Calculated properties

[r2SCAN] TiRe₄Si in Cmmm, element: Si: specific surface energy of the easiest face in its most favourable termination = 2.17 J/m^2, work function of the most stable termination of the lowest-energy surface = 4.71 eV, exposed Si fraction on the most stable surface (top view) = 45 %
[r2SCAN] ZrV₂₆ (310) surface in Im3̄m: E_vac − EF = 3.73 eV
[r2SCAN] Ba2NiPtO6 in P21/m: average surface energy of the equilibrium crystal shape = 0.78 J/m^2, largest {hkl} Wulff area fraction = 48 %, Wulff shape flatness = 1.01, elongation of the Wulff shape = 2.8, sphericity of the equilibrium crystal shape = 0.81, formation energy of a 5 nm nanoparticle = -1.736 eV/atom
[r2SCAN, with faces that a learned potential relaxed and DFT didn't] Mg₂Cu₃Si in P6₃/mmc, face: (0 0 1): E_form of a 5 nm particle from MLFF-relaxed slabs not re-relaxed in DFT = -0.084 eV/atom
[r2SCAN] Mo₂GeB₂ in I4̄m2: bulk modulus B0 = 211 GPa
[G0W0@r2SCAN] HfRe₂N₆ in C2/c: theoretical G₀W₀ quasiparticle band gap = 1.87 eV
[r2SCAN] K₂BaHfW₂O₉ in P3m1, neutral O monovacancy, O-rich regime: defect formation enthalpy ΔHf = 6.58 eV
[a search for hops corrected in HSE06 (with a learned potential, which alone relaxed some or all structures)] LaCuO₃ in R3̄c, ion: O, by: vacancy, directions: 3: Em(V_O) for 3D percolation (HSE06) = 0.68 eV
[r2SCAN] Ba₂Y₂O₅ in Pnma: mean atomic volume = 18.6 Å^3/atom
[r2SCAN+rVV10] Y6PtCl10 in P-1: magnetic moment per atom = 0.00 μ_B/atom
[r2SCAN] HgZn3Si4As8 in P2221, (110) surface: ionization energy = 5.23 eV
[r2SCAN+rVV10] PdXe35 in P-6m2, (21-31) surface (remark: perhaps lowered by a distortion): surface energy = 0.04 J/m^2
[r2SCAN] Sc₈B₈N₃Cl in P3̄m1: magnetic moment per atom = 0.00 μ_B/atom
[r2SCAN] ThNiGe₂ (111) surface in Cmcm, NM calculation: surface energy = 1.28 J/m^2
[r2SCAN] SrPdSi (221) surface in P2₁3: surface energy = 1.14 J/m^2
[r2SCAN+D3] GdAs₂₃Te₁₂Se₂₄ in Cm: mean atomic volume = 26.0 Å^3/atom